1. SiO2 on Si(001) (model 2), Si atom (bonded to 1 H at 1.50 Å, 2 O at 1.64 Å and 1 Si at 2.28 Å; bonded to the added H; 0.5 Å into the amorphous SiO2 from the interface) at interstitial H (charge 0; spin moment 1 μB; 0.1 Å into the Si from the interface) in a stack: HSE06 ΔSCF (remark: atoms' shifts narrowly missed their lab check; one small model of the interface; the mean of any spin-split line; the frozen core made Si's shifts 12% too large in test molecules; includes this model's interface dipole) ΔEB(Si 2p) referenced to the mean EB inside the Si without the defect 1.86 eV
2. pseudomorphic Si0.5Ge0.5 layer on the Si(001) substrate, Si atom (bonded to 2 Si at 2.36 to 2.50 Å and 1 Ge at 2.40 Å; 2.0 Å from the defect's centre; 3.5 Å into the Si0.5Ge0.5 from the interface) at a Si vacancy (charge 0; 4.9 Å into the Si0.5Ge0.5 from the interface) in a stack: HSE06 ΔSCF (remark: atoms' shifts narrowly missed their lab check; one small model of the interface; the frozen core made Si's shifts 12% too large in test molecules) ΔEB(Si 2p) relative to the same atom in the defect-free system 0.20 eV
3. SiO2/4H-SiC(1-100) stack, Si atom (bonded to 3 C at 1.87 to 1.93 Å and 1 Si at 2.51 Å; 1.9 Å from the defect's centre; 5.4 Å into the 4H-SiC from the interface) at a C vacancy (charge -2; 5.6 Å into the 4H-SiC from the interface) in a stack: r²SCAN ΔSCF on HSE06 geometries (remark: atoms' shifts narrowly missed their lab check; one small model of the interface; the frozen core made Si's shifts 12% too large in test molecules) ΔEB(Si 2p) relative to the same atom in the defect-free system -1.91 eV
4. SiO2 on the (001) surface of Si0.5Ge0.5 constrained in plane to the silicon lattice, Si atom (bonded to 1 O at 1.68 Å, 1 Ge at 2.41 Å and 2 Si at 2.41 to 2.58 Å; 1.4 Å from the defect's centre; 0.4 Å into the Si0.5Ge0.5 from the interface) at an O vacancy (charge 0; 0.7 Å into the amorphous SiO2 from the interface) in a stack: r²SCAN ΔSCF on HSE06 geometries (remark: atoms' shifts narrowly missed their lab check; one small model of the interface; the alloy is an ordered stand-in; the frozen core made Si's shifts 12% too large in test molecules) ΔEB(Si 2p) relative to the same atom in the defect-free system -0.51 eV